Calculations on a Bi_Ge center in hexagonal Nb2Mn3Ge (#194) (doped with 16.7% bismuth) with DFT (r2SCAN) yield a mean density of states in a window of roughly ±0.4 eV centred on EF of 0.837 states/eV per atom, a spin polarization P close to the Fermi level of -3.93 %, a net spin magnetisation per cell of 29.38 μB and a maximum local spin moment of 2.399 μB.
Calculations on a Sn_Al center (next to 3 Ag and 9 Al) in rhombohedral AgCu3Al3 (#160) (doped with 8.33% tin) with MS-B86bl yield a mean density of states in a window of roughly ±0.4 eV centred on EF of 0.301 states/eV per atom.
With HSEsol, we obtain for a V_Sn^0 center (site 1 of 3) in hexagonal Rh6BSn4 (#194) (44 atoms/cell) a mean density of states in a window of roughly ±0.4 eV centred on EF of 0.279 states/eV per atom.
With DFT (PBEsol), we obtain for a C_N center (site 5 of 7) in rhombohedral Hf4Ti3N7 (#160) (doped with 14.3% carbon) a mean density of states in a window of roughly ±0.4 eV centred on EF of 0.327 states/eV per atom.
With rVV10, we obtain for a Sb_Te center (site 6 of 6) in trigonal HfMo3Se2Te6 (#156) (substitution level 1/24) a mean density of states in a window of roughly ±0.4 eV centred on EF of 0.290 states/eV per atom.
With DFT-LDA, we obtain for Pb substituting for Al (next to 6 Al, 2 Cu and 6 Ni) in CoNi3Cu2Al6 (Amm2) (1 in 12) a mean density of states in a window of roughly ±0.4 eV centred on EF of 0.377 states/eV per atom.
With optB86b-vdW, we obtain for a S_Se^0 center (site 5 of 6) in trigonal TaSn3S2Se6 (#156) (36 atoms/cell) a mean density of states in a window of roughly ±0.4 eV centred on EF of 0.224 states/eV per atom.
With AM05, we obtain for a Pb_Sn center in D019 Ti3Sn (#194) (substitution level 1/6) a mean density of states in a window of roughly ±0.4 eV centred on EF of 1.242 states/eV per atom.
Calculations on rhombohedral CoPt2Al4 (#166) with OFR2 yield a mean density of states in a window of roughly ±0.4 eV centred on EF of 0.242 states/eV per atom.
With DFT (r2SCAN), we obtain for a neutral Au-on-Ca antisite in CaYAu2Ga4 (Amm2) (32-atom cell) a mean density of states in a window of roughly ±0.4 eV centred on EF of 0.291 states/eV per atom.
Calculations on an Au_Cu center (site 3 of 3) in orthorhombic Ca2Cu4AlGe3 (#21) (substitution level 1/12) with DFT (PBEsol) yield a mean density of states in a window of roughly ±0.4 eV centred on EF of 0.382 states/eV per atom.
With optB88-vdW, we obtain for an In_Mg center in tetragonal MgLaY (#107) (substitution level 1/9) a mean density of states in a window of roughly ±0.4 eV centred on EF of 1.213 states/eV per atom.